Calculations on Se-site Sb (5-fold site) in monoclinic RbKFe₂Se₄ (space group No. 5) (1-in-16 replacement) with HSE06 hybrid DFT yield a substitution energy of 2.36 eV.
Calculations on Au-site Zn (site 2 of 4) in tetragonal Pt₂PdAu₉ (space group No. 123) (1-in-18 replacement) with HSE06 hybrid DFT yield a substitution energy of -1.31 eV.
With r2SCAN meta-GGA, we obtain for Zn-site Cu in rhombohedral Sc₄AuZnGa₂ (space group No. 166) (1-in-4 replacement) a substitution energy of 0.24 eV.
With HSE06 hybrid DFT, we obtain for Ti-site Lu (14-fold site) in cubic Ti₂Ni (space group No. 227) (1-in-16 replacement) (remark: doubtful: it includes the strain energy of another functional's geometry) a substitution energy of 1.00 eV.
With rev-vdW-DF2, we obtain for Pt-site Pb (next to 6 Bi) in trigonal Pt₂Bi₃Te (space group No. 147) (1-in-12 replacement) (remark: doubtful: it includes the strain energy of another functional's geometry) a substitution energy of 1.44 eV.
Calculations on P substituting for Te (site 5 of 5) in Cd4Hg2SeTe5 (space group P3m1) (1 in 15) with DFT (PBEsol) yield a substitution energy of 0.99 eV.
Calculations on Mg-site Ag in cubic Mg₂Pt₆B (space group No. 225) (1-in-8 replacement) with PET-OMat-S (machine-learned potential) yield a substitution energy of 2.43 eV.
With r2SCAN meta-GGA, we obtain for Ni-site Cu in tetragonal MnNiN₂ (space group No. 122) (1-in-8 replacement) a substitution energy of 0.60 eV.
Calculations on Sn substituting for Al (site 1 of 2) in InAl2BP4 (space group R3m) (1 in 8) with r2SCAN meta-GGA yield a substitution energy of 2.30 eV.
With r2SCAN+rVV10, we obtain for Ta-site Te in fergusonite lutetium orthotantalate (space group No. 15) (1-in-4 replacement) (remark: doubtful: it includes the strain energy of another functional's geometry) a substitution energy of 8.04 eV.
With GAM, we obtain for Ge-site Sn in orthorhombic BaAu₂GeTe₄ (space group No. 23) (1-in-4 replacement) (remark: doubtful: it includes the strain energy of another functional's geometry) a substitution energy of -0.21 eV.
With HSE06 hybrid DFT, we obtain for Ir substituting for Ti in L12 TiPt3 (space group Pm-3m) (1 in 8) a substitution energy of 4.81 eV.
With r2SCAN+rVV10, we obtain for B-site Al (site 1 of 6) in orthorhombic B₈N₃P₄As (space group No. 25) (1-in-32 replacement) a substitution energy of 0.11 eV.
Calculations on As-site Se (next to 2 Al and 2 Ga) in monoclinic Ga₅Al₃As₂Sb₆ (space group No. 6) (1-in-4 replacement) with MACE-MPA-0 (machine-learned potential) yield a substitution energy of -0.18 eV.
With HSE06 hybrid DFT, we obtain for Sn-site Ag in monoclinic SnGe₃SeTe₃ (space group No. 6) (1-in-4 replacement) (remark: doubtful: it includes the strain energy of another functional's geometry) a substitution energy of 0.32 eV.
Calculations on Hg-site Ag (next to 2 Se and 2 Te) in triclinic Cd₃Hg₂Se₄Te (space group No. 1) (1-in-6 replacement) with BEEF-vdW yield a substitution energy of 0.44 eV.
Calculations on Ag-site Cd (9-fold site) in hexagonal CaAg₄Al₆ (space group No. 187) (1-in-12 replacement) with r2SCAN meta-GGA yield a substitution energy of 0.97 eV.
With WC, we obtain for Zr substituting for Hf in Hf2Cr3Mn (space group R-3m) (1 in 8) (remark: doubtful: it includes the strain energy of another functional's geometry) a substitution energy of 0.21 eV.
With r2SCAN+SOC, we obtain for vanadium-site As in L10 VIr (1-in-16 replacement) (remark: doubtful: it includes the strain energy of another functional's geometry) a substitution energy of 1.15 eV.
Calculations on Pb substituting for Sn (site 2 of 3) in Ca2RhIr3Sn4 (space group C222) (1 in 12) with r2SCAN+SOC (remark: doubtful: it includes the strain energy of another functional's geometry) yield a substitution energy of 1.02 eV.
Calculations on O-site F (next to 1 Ir) in tetragonal Ba₂IrO₄ (space group No. 139) (1-in-20 replacement) with r2SCAN+D3(BJ) yield a substitution energy of -1.57 eV.
With PET-OMAD-S (machine-learned potential), we obtain for Pd substituting for Cu (next to 6 Ag and 6 Cu) in Ag2Cu7 (space group R-3) (1 in 28) a substitution energy of -0.31 eV.
Calculations on Al-site Si (next to 9 Al and 3 Cr) in γ2-Cr₅Al₈ (1-in-16 replacement) with DFT (PBEsol) yield a substitution energy of -0.49 eV.
With HSE06 hybrid DFT, we obtain for P-site Si (site 3 of 4) in trigonal In₂PAs (space group No. 156) (1-in-12 replacement) (remark: doubtful: it includes the strain energy of another functional's geometry) a substitution energy of 2.01 eV.